First-principles data

[r²SCAN ΔSCF on HSE06 geometries] Al₂SiO₅ layer on the (0001) surface of GaN, Ga atom (bonded to 4 N at 1.93 to 1.99 Å; 3.4 Å from the defect's centre; 4.2 Å into the GaN from the interface at the N face (000-1) of GaN) at interstitial H (charge +1; 5.4 Å into the GaN from the interface at the N face (000-1) of GaN) in a stack (remark: atoms' shifts narrowly missed their lab check; one small model of the interface): core-level Ga 2p binding-energy shift (relative to the mean line inside the GaN without the defect) = 0.48 eV
[RPBE//r²SCAN+rVV10] α-quartz SiO₂ (101̄0) slab, vicinal silanol coverage 7.6 nm⁻², etch step (*O)3SiF + HF(g) + NH3(g) → (*O)2SiF2 + *OH + NH3(g) (HF breaking the Si-O back bond, with NH3 as the proton's relay), 1.31 nm² cell (remark: r2SCAN+rVV10 missed its lab check on barriers; a higher saddle may lie on the way; a proton is already shared or passed in the adsorbed state; the reference surface relaxed to a lower form): activation barrier (from the adsorbed state) = 2.18 eV
[r²SCAN on HSE06 geometries] zinc-blende SiGe, Pd-on-Si substitution, an ordered alloy, charge +1, spin 1/2, about C3v symmetry, nucleus: Ge with 4 Si at 2.40 to 2.41 Å, 7.96 Å from the atom with the most spin, mean of 3 alike (remark: sensitive to the k-mesh; the isotropic part lacks core polarization): isotropic ⁷³Ge hyperfine coupling a = -3.73 MHz, axial ⁷³Ge hyperfine coupling b (A∥ = a + 2b) = -0.77 MHz
[LAK on r²SCAN geometries] amorphous phase of In-Ga-Zn-O with 4:1:1 cation stoichiometry, O atom (neighbours In at 2.14 Å (which has 5 O), In at 2.16 Å (5 O), In at 2.21 Å (5 O), In at 2.23 Å (6 O); 2.68 Å from the defect) at an O vacancy holding one H (charge +1; as H on metal; the missing O was bonded to 4 In; nearest metals In at 2.1 Å, In at 2.2 Å, In at 2.3 Å, In at 2.8 Å and In at 3.8 Å) (remark: such values missed their lab check; a learned potential made the glass): quadrupole coupling C_Q of ¹⁷O = -2.52 MHz, field-gradient asymmetry η = 0.48
[r²SCAN-D4//ωB97X-D3(BJ) (ωB97X-V for some structures)] the gas-phase protolysis MoHCp(CO)3 + HCOOH → MoH(HCOO)(CO)3 + CpH (remark: the same calculation in ωB97M-V missed its lab check on transition metals' reaction enthalpies): reaction enthalpy at 298 K = 112.7 kJ/mol
[ωB97M-V/SMD//B3LYP-D4] Ge-Ge bond of the germanium cluster model GeH₂(OH)-GeH₃ undergoing oxidation by H₂O₂ plus F⁻ in aqueous solution, 3 further explicit waters, etchant at 1 mol/L, its parts already together, one-step oxidation (remark: this method missed its lab check; the change with temperature is unreliable; ωB97M-V's barriers for Ge and SiGe are far above those from measured etch rates): Gibbs energy barrier at 80 °C (largest rise from the reactants or any minimum reached first) = 142.8 kJ/mol, log10 of the Eyring rate per bond in s⁻¹ (80 °C, 1 mol/L of preassociated etchant) = -8.3
[HSE06] cubic MgO (space group Fm3̄m), Nb-on-Mg substitution, charge +1, spin 1, about D4h symmetry, nucleus: Nb with 6 O at 2.11 to 2.18 Å, part of the defect and with the most spin (remark: transition-metal guests' couplings missed their lab check; the orbital term is left out, and may be large): axial ⁹³Nb hyperfine coupling b (A∥ = a + 2b) = 48.6 MHz
[PBEsol on r²SCAN geometries] interstitial Ru in amorphous CaMgSi₂O₆, charge +1, Fermi level at mid-gap, mean over cells' lowest sites (remark: not checked against measurements; a learned potential made the glass): solution energy (against bulk Ru) = 4.33 eV, solution energy (against a free Ru atom) = -3.44 eV
[HSE06 on r²SCAN geometries] amorphous In-Ga-Zn oxide (In:Ga:Zn = 2:3:1), O atom (bonded to 1 In and 3 Ga at 1.84 to 2.43 Å), defect-free, quenched sample 6 (remark: such values missed their lab check; a learned potential made the glass): quadrupole coupling C_Q of ¹⁷O = -3.34 MHz
[r²SCAN on HSE06 geometries] monoclinic InGaZnO₄ (space group P2/m), W-on-In substitution neighboring a N-on-O substitution, Ga and Zn ordered in rows, charge +1, spin 1/2, on the In site with 6 O at a mean 2.19 Å and the O site with 1 Ga and 3 In at a mean 2.15 Å, about Cs symmetry, nucleus: Zn with 4 O at 1.96 to 2.02 Å, 3.64 Å from the atom with the most spin, mean of 2 alike (remark: sensitive to the k-mesh; the isotropic part lacks core polarization): isotropic ⁶⁷Zn hyperfine coupling a = 3.50 MHz, axial ⁶⁷Zn hyperfine coupling b (A∥ = a + 2b) = 0.27 MHz
[PBEsol on HSE06 geometries] diamond-cubic Ge, N substitutional neighboring an In substitutional, at the measured lattice, charge -1, spin 1/2, about C3v symmetry, nucleus: Ge with 4 Ge at 2.44 to 2.50 Å, 2.5 Å from the atom with the most spin, mean of 6 alike (remark: the cell is far too small for this state; sensitive to the k-mesh): net spin on the atom (in its Voronoi cell) = 0.017 electrons
[r²SCAN+rVV10//rev-vdW-DF2] reaction Cu(P(CH3)3)(acac)* → Cu(acac)* + P(CH3)3* on Al-terminated θ-CuAl2(001) precovered with 15.9 Al per nm², 1.83 nm² cell, acac: acetylacetonate (remark: the same calculation in rev-vdW-DF2 missed its lab check on clean surfaces' barriers): energy of the transition state relative to the gas-phase reactant = -2.71 eV